HSE06 run on Rb₂K₂Na₄SeS₃ in I4mm, #107 finished: computed Eg = 3.27 eV
r²SCAN-L run on CsAgPtF₆ in P312, #149 finished: computed Eg = 2.20 eV
B3PW91 run on wurtzite CdSe in P63mc, +1.6% biaxial strain in the (11-20) plane, other dimensions held finished: computed Eg = 1.53 eV [experimental value: unstrained CdSe (P63mc): band gap = 1.74 eV (300 K)]
HSE06 run on MgHg₄Se₅ in R3m, #160 finished: computed Eg = 0.25 eV
HSE06 run on Mg₂Pb₃S₃Se₂ in R3̄m, #166 finished: computed Eg = 1.04 eV
HSE06 run on Al₂Te₅ in I4/m, #87 finished: computed Eg = 1.82 eV
r2SCAN run on Ti₂Rh in I4/mmm, #139, (100) biaxial strain, ε = +0.5% finished: computed Eg = 0.00 eV [experimental value: unstrained Ti2Rh (phase not stated): band gap = 0 eV (a metal, no gap)]
HSE06 run on TiIrCoAl in F-43m finished: computed Eg = 0.00 eV
PBEsol+U run on MgY₂GeO₆ in R3̄, #148 finished: computed Eg = 4.76 eV
HSE06 run on Ti₄CuGa in I422, #97 finished: computed Eg = 0.00 eV
PBEsol run on CoNi₂Ga₃ in P4/mmm, #123, pressurized to 8 GPa finished: computed Eg = 0.00 eV
HSE12s run on C₂Si₃ in C2/m, #12 finished: computed Eg = 0.00 eV
PBE0 run on Ga₃AlAs₄ in Cm, #8 finished: computed Eg = 1.38 eV [experimental value: Ga0.75Al0.25As (alloy, F-43m): band gap = 1.81 eV (film, 300 K, direct, reflectivity)]
r2SCAN run on TiAuB in Cmcm, #63 finished: computed Eg = 0.00 eV
r2SCAN run on Ba₃In₂P₄ in C2/c, #15 finished: computed Eg = 1.53 eV
HSE06+D3(BJ) run on TiSn3S6Te2 in P3m1, -1.5% uniaxial strain along [11-20] finished: computed Eg = 0.00 eV
r²SCAN0+SOC run on Cd₄HgS₄Se in R3m, #160 finished: computed Eg = 2.16 eV
HSE06+D3(BJ) run on CTe₂ in Pa3̄, #205 finished: computed Eg = 1.59 eV
PBEsol0 run on greenockite (CdS), uniaxial strain ε = -1.5% along [11̄00] finished: computed Eg = 2.43 eV [experimental value: unstrained CdS (greenockite, P63mc): band gap = 2.4 eV]
HSE06+D3(BJ) run on GeTe₂ in P2₁/c, #14, pressurized to 6 GPa finished: computed Eg = 0.00 eV [experimental value: GeTe2 (phase not stated): optical gap = 0.84 eV (film, annealed at 80 °C, partly crystallised, Tauc plot)]
QSGW run on ZrSiC₂ in P3m1, #156, (0001) biaxial strain, ε∥ = +2.4%, ε⊥ = 0 finished: computed Eg = 1.56 eV
PBEsol run on Ti₃Ge₅As in C2, #5 finished: computed Eg = 0.00 eV
r2SCAN run on Cs₃VO₂S₂ in Imm2, #44 (remark: doubtful: it relaxed to a cell whose proportions differ from the given one's by over 8%) finished: computed Eg = 2.69 eV
HSE06 run on TiSi₅C₆ in R3, #146 finished: computed Eg = 2.73 eV